{"formula": "Sc₃C₂", "sg": "#166", "xc": "GGA-PBEsol", "volume [Å³/atom]": 16.3}
{"formula": "Ti₄AlO₂S", "sg": "#187", "xc": "HSE06", "bulk modulus [GPa]": 181}
{"formula": "GaSiCN", "sg": "#156", "case": "in the AlSiCN lattice", "xc": "DD-RSH-CAM", "calculated smallest direct gap [eV]": 4.851}
{"formula": "ordered Sr₀.₅Ca₀.₅I₀.₂₅Br₁.₇₅", "sg": "#8", "xc": "LDA", "volume [Å³/atom]": 32.6}